1. reaction NiCp(NO)* → Ni(Cp)* + NO* on Si-terminated NiSi2(111) precovered with 7.8 H per nm², simulation cell of 1.15 nm² in the surface plane: r2SCAN+rVV10//rev-vdW-DF2 (remark: the same calculation in rev-vdW-DF2 missed its lab check on clean surfaces' barriers; the layer rearranges into a higher form than its reference, and a lower one may exist) activation energy from the adsorbed reactant 0.62 eV, transition-state energy relative to the gas-phase reactant -0.06 eV
2. the reaction PCH3* → CH3* + P* on Al/Cu-terminated η2-CuAl(001) (axes b < c < a): rev-vdW-DF2 (remark: this method missed its lab check) activation energy from the adsorbed reactant 1.07 eV
3. reaction CH₃C* → CH₃* + C* on Al/Cu-terminated θ-CuAl₂(101): r2SCAN+rVV10//rev-vdW-DF2 (remark: the same calculation in rev-vdW-DF2 missed its lab check) activation energy from the adsorbed reactant 1.61 eV
4. splitting of an adsorbed CHCHCHCHCHCH molecule into 2 CHCHCH adspecies on Ir(100): rev-vdW-DF2 (remark: this method missed its lab check) activation energy from the adsorbed reactant 1.30 eV
5. fragmentation of adsorbed Al(CH₃CH(CH₂)CH₃)3 into surface-bound Al(CH₃CH(CH₂)CH₃)2 and CH₃CH(CH₂)CH₃ species on the (110) face of RuAl terminated by aluminum and ruthenium: RPBE//rev-vdW-DF2 activation energy from the adsorbed reactant 0.10 eV, transition-state energy relative to the gas-phase reactant -0.04 eV
6. scission of chemisorbed SiI into I and Si adatoms on Si-terminated Mo₅Si₃(110): rev-vdW-DF2 (remark: this method missed its lab check; an earlier saddle may be higher) activation energy from the adsorbed reactant 0.05 eV
7. Ti(CH₃)Cl₃* dissociation to Ti(CH₂)Cl₃* + H* on the (110) face of Al-terminated Al₃Ti carrying 3.6 CH₃CH(CH₂)CH₃ per nm², simulation cell of 1.4 nm² in the surface plane: optB88-vdW//rev-vdW-DF2 (remark: the same calculation in rev-vdW-DF2 missed its lab check on clean surfaces' barriers; a lower path may have been missed) activation energy from the adsorbed reactant 1.52 eV, transition-state energy relative to the gas-phase reactant 0.75 eV
8. *CH₃C(CH)OH → *CH₃C(CH)O + *H on the Co/Si-terminated CoSi₂(110) facet: RPBE//rev-vdW-DF2 activation energy from the adsorbed reactant 0.47 eV